{"compound": "amorphous In–W mixed oxide, In:W = 14:1 in at.%", "method": "r²SCAN", "remark": "a learned potential made the glass; not checked against measurements; sensitive to soft modes", "ionic part of the static dielectric constant": 14.1}
{"compound": "amorphous In–Zn mixed oxide, In:Zn = 1:5 in at.%", "method": "r²SCAN", "remark": "a learned potential made the glass; sensitive to soft modes", "ionic part of the static dielectric constant": 8.2}